crystal	space group	functional	remark	total energy with respect to the Pna21 structure [meV per atom]
ilmenite-type TiCdO3	-	DFT-r2SCAN	-	-23.30
MgZnO2	P3m1	MACE-MPA-0+D3(BJ) (machine-learned potential)	-	4.86
trigonal CaS2	#164	DFT-r2SCAN	doubtful: it includes the strain energy of another functional's geometry	777.5